Calculated properties

ordered CsTiTe0.5Se1.5 (space group P1, #1) by HSE06 hybrid DFT => mean distance from Se to its 2 nearest neighbours 2.453 Å
Tl2SeSO4F2 (space group Pm) by HSE06 hybrid DFT => mean distance from Se to its 2 nearest neighbours 1.641 Å, mean distance from S to its 2 nearest neighbours 1.464 Å